First-principles data

NaBiTeS (space group R3m, No. 160) was studied in r2SCAN + SOC, where its VB spin splitting equals 0.00 meV, its conduction-band spin splitting equals 0.00 meV and its spin-splitting coefficient αCB equals 0.17 eV Å.